DFT results

Within PBEsol+SOC, LaPt2Ge2 [I4/mmm] (constrained to the UPt2Ge2 lattice) is found to have a density of states within about 0.4 eV of the Fermi level of 0.644 states/eV per atom.
Pt5Zn3 [Pbam] (on the lattice of Pt5Al3) was studied in BEEF-vdW, where its density of states within about 0.4 eV of the Fermi level equals 0.553 states/eV per atom.
Within r2SCAN, V4CdO10 [Amm2] (uniaxial [001] strain of +1.5%) is found to have a density of states within about 0.4 eV of the Fermi level of 0.207 states/eV per atom, a spin polarisation near the Fermi level of 87.79 %, a largest spin moment on one atom of 0.700 μB, an energy relative to the unstrained cell of 0.520 meV/atom and a uniaxial stress, positive in tension of 0.806 GPa.
Within r2SCAN, Ni5AgCu4In2 [Cm] is found to have a density of states within about 0.4 eV of the Fermi level of 0.516 states/eV per atom.
Within PBEsol, Zn6STeSe4 [C2/m] is found to have a density of states within about 0.4 eV of the Fermi level of 0.328 states/eV per atom.
Within r2SCAN, Ti3AlC2 [P63/mmc] (+4.5% shear strain between [1-100] and [0001]) is found to have a density of states within about 0.4 eV of the Fermi level of 0.300 states/eV per atom, an energy relative to the unstrained cell of 10.18 meV/atom and a shear stress of 5.661 GPa.
Ni2Si [Pnma] (biaxially strained by -0.75% in the (100) plane) was studied in mBEEF, where its density of states within about 0.4 eV of the Fermi level equals 0.379 states/eV per atom.
Ag3AlS4 [Pmm2] was studied in PBEsol+D3, where its density of states within about 0.4 eV of the Fermi level equals 0.633 states/eV per atom.
Co8InGeAl6 [Fmmm] was studied in r2SCAN, where its density of states within about 0.4 eV of the Fermi level equals 0.435 states/eV per atom, its spin polarisation near the Fermi level equals 36.99 % and its largest spin moment on one atom equals 0.634 μB.
Within r2SCAN+D3(BJ), β-MoTe2 (+1.12% shear deformation between [001] and [010]) is found to have a density of states within about 0.4 eV of the Fermi level of 0.302 states/eV per atom, an energy relative to the unstrained cell of 0.247 meV/atom and a shear stress of 0.280 GPa.
Within OFR2, W3GaC2 [P63/mmc] (external pressure of 12 GPa) is found to have a density of states within about 0.4 eV of the Fermi level of 0.594 states/eV per atom.
Within r2SCAN, Ti3VO8 [C222] (biaxially strained by -0.75% in the (100) plane) (remark: doubtful: the cells may be in different spin or electronic states, so their differences needn't come from the stated change) is found to have a density of states within about 0.4 eV of the Fermi level of 0.230 states/eV per atom, a spin polarisation near the Fermi level of 98.82 %, a largest spin moment on one atom of 0.951 μB and an energy relative to the unstrained cell of 7.179 meV/atom.